{"formula": "BaSrAu3Al4As", "sg": "Pmm2", "case": "1 + 1 superlattice", "xc": "r²SCAN", "mean distance from Sr to its 18 nearest neighbours [Å]": 3.512}